Simulation summary

monoclinic P21/c ZrO₂ with 12.5% of the cation sites substituted by Ta and 3.12% left vacant for charge compensation, zero external stress, random alloy modelled by one Zr₂₇Ta₄O₆₄ SQS
functional: r2SCAN+rVV10
density: 6.322 g/cm³
effective polar phonon frequency: 344 cm-1

beta-silicon nitride, Ti–H complex (Ti(Si)–Hᵢ), charge +1, C1 symmetry, local vibrational mode: the 3rd highest of 4, a bend or wag of H across its bond to N
functional: r²SCAN
share of the mode's kinetic energy (on the defect's H): 0.89
share of the mode's kinetic energy (on an N 1.07 Å from the defect's H): 0.06
angle of the motion from the c axis (for the defect's H): 85 degrees

Ag substituting for Al at the Σ3 (112)[11̄0] symmetric tilt grain boundary in NiAl with the CsCl structure, X_Al substitutional at the GB, distance to GB plane 1.3 Å, one X atom per 0.80 nm²
functional: r²SCAN
remark: not checked against measurements
segregation energy from a substitutional site in bulk NiAl (negative if bound): -0.40 eV

W(CH3C(CH2)(CH3)N)((CH3)3CN)(N(CH3)2)2 adsorbed on Si-terminated tetragonal WSi2(112)
functional: rev-vdW-DF2
remark: this method missed its lab check
formation energy (against W(s), CH4(g), NH3(g) and H2(g)): 6.99 eV

AlH2(CH3CH(CH3)O) adsorbed on Al-terminated γ-TiAl(110)
functional: r2SCAN+rVV10//rev-vdW-DF2
remark: the same calculation in rev-vdW-DF2 missed its lab check on binding energies; some starts fell apart, so it may be short-lived; the slab's lower magnetic state isn't used
harmonic free energy of adsorption at 10 Pa (200 °C): -1.24 eV
harmonic free energy of adsorption at 10 Pa (300 °C): -0.96 eV
harmonic free energy of adsorption at 10 Pa (400 °C): -0.67 eV

InGaZnO₄ in the amorphous state, O atom (neighbours Zn at 1.89 Å (which has 4 O), Zn at 2.03 Å (4 O), Zn at 2.04 Å (3 O), In at 2.45 Å (6 O); 2.59 Å from the defect) at an O vacancy (charge 0; the missing O was bonded to 1 In and 3 Zn; nearest metals Zn at 1.6 Å, Zn at 1.8 Å, In at 1.9 Å, Zn at 2.5 Å and Ga at 3.3 Å), convolved with a 1 eV broadening function, energies calibrated on the observed peak of ZnO
functional: r2SCAN with a full core hole
remark: not checked against measurements; a learned potential made the glass
peak cross-section of the O K-edge absorption (1st of 2 peaks): 1.02 Mb
peak cross-section of the O K-edge absorption (2nd of 2 peaks): 0.75 Mb

N vacancy near the interface of Si₃N₄ on the polar faces of Al₀.₂₅Ga₀.₇₅N, a-Si₃N₄/Al₀.₂₅Ga₀.₇₅N(0001̄) N-face, interface 2, 2.3 Å into the a-Si₃N₄, site bonded to 3 Si
functional: HISS
remark: one site in one model; one charge is only metastable; the glass itself may hold the carrier; the defect moves or rebonds away from this site; includes a wider rearrangement of the stack; a lower state of another sort isn't counted; not converged with the cell's size; the same calculation in HSE06 missed its lab check
transition level above valence band of Al0.25Ga0.75N (+3/+2): 5.11 eV

wurtzite aluminum nitride in P6₃mc, substitutional Ni impurity at the Al site (Ni(Al)), uncharged, 3 unpaired e⁻
functional: PBEsol
on-site force constant of Ni (softest direction): 12.7 eV/Å²
on-site force constant of Ni (intermediate direction): 13.6 eV/Å²
on-site force constant of Ni (stiffest direction): 13.6 eV/Å²